formula & system & functional & remark & result \\
\hline
Al(CH3CH(CH2)CH3)2(EtCp) adsorbed on Al/Ru-terminated RuAl(110) & - & r2SCAN+rVV10//rev-vdW-DF2 & the same calculation in rev-vdW-DF2 missed its lab check; an adsorbate's ring lies on the surface, and has nearly left its metal; some starts fell apart, so it may be short-lived; the slab's lower magnetic state isn't used & adsorption energy (negative values indicate binding) -3.98 eV; formation energy relative to Al(s), CH$_4$(g) and H$_2$(g) 9.57 eV \\
EtOH adsorbed on Cu(100), with half a layer of Cl in fourfold hollows (c(2×2)) & 0.99 intact molecules per nm² & rev-vdW-DF2 & not checked against measurements & E$_{ads}$ (negative for stable adsorption) -0.25 eV \\
MoCl$_4$ adsorbed on the silicon-terminated (112) face of tetragonal MoSi$_2$ already covered with 8.1 chlorine atoms per square nanometer & surface cell area 1.24 nm² & optB88-vdW//rev-vdW-DF2 & the same calculation in rev-vdW-DF2 missed its lab check on clean surfaces; the surface itself rearranges; the layer has a lower arrangement that the search missed; may include a further rebuilding of the surface & adsorption energy (negative values indicate binding) -0.56 eV \\
Ir(CH$_2$CHCH$_2$)$_3$(ads) on CH$_2$CHCH$_2$-precovered Ir(111) with a CH$_2$CHCH$_2$ areal density of 3.1 × 10^14 cm⁻² & surface cell area 1.61 nm² & optB88-vdW//rev-vdW-DF2 & the same calculation in rev-vdW-DF2 missed its lab check on clean surfaces & adsorption energy (negative values indicate binding) -0.89 eV; ΔΔE_ads vs. clean surface (positive = weaker binding) 0.52 eV \\
CH$_4$ on Si-terminated C54 TiSi$_2$(111) with preadsorbed CH$_3$ (10.3 nm⁻²) & surface cell area 1.36 nm² & optB88-vdW//rev-vdW-DF2 & the same calculation in rev-vdW-DF2 missed its lab check on clean surfaces; the surface itself rearranges; the layer rearranges into a lower form than its reference; the layer has a lower arrangement that the search missed; may include a further rebuilding of the surface & adsorption energy (negative values indicate binding) -0.20 eV; ΔΔE_ads vs. clean surface (positive = weaker binding) -0.03 eV \\
SiH$_4$ on the (321) surface of molybdenum precovered with 7.2 chlorine atoms per nm² & surface cell area 1.11 nm² & rev-vdW-DF2 & this method missed its lab check on clean surfaces; an adsorbed state may be short-lived; it may split as it lands & adsorption energy (negative values indicate binding) -0.90 eV \\
OH adsorbed on bare RuO2(110) & coverage 0.85 per nm², intact & RPBE & the same calculation in r2SCAN+rVV10 missed its lab check; the slab's magnetism is unchecked & E$_{ads}$ (negative for stable adsorption) -2.51 eV \\
adsorbed CH$_3$CHCH$_2$ on Al-terminated Ni$_2$Al$_3$(10$\bar{1}$1) & - & RPBE//rev-vdW-DF2 & the same calculation in rev-vdW-DF2 missed its lab check & adsorption energy (negative values indicate binding) -0.94 eV; formation energy w.r.t. CH$_4$(g) + H$_2$(g) 2.10 eV \\